r2SCAN + spin-orbit coupling gives Rb2PbF4 (space group Pbam) a r2SCAN gap with the coupling of 3.80 eV.
r2SCAN+rVV10 gives C10H15N3OS (space group P-1, #2) a mean Bader charge (C) of 0.36 e, a mean Bader charge (H) of 0.09 e, a mean Bader charge (O) of -1.26 e, a mean Bader charge (N) of -1.30 e and a mean Bader charge (S) of 0.15 e.
r2SCAN meta-GGA predicts that Hf3CoRhCuAl3 (space group P-6) (remark: metallic, and in good metals electrons carry most of the heat) has a bulk over shear modulus of 1.82, a longitudinal sound speed of 5.26 km/s, a transverse sound speed of 2.96 km/s, a mean sound speed of 3.30 km/s, a Debye temperature of 389 K and a minimum lattice thermal conductivity of 0.98 W/(m K).
r2SCAN meta-GGA predicts that V3Ru3Ir2 (space group Pmmm) has a bulk modulus of 292 GPa.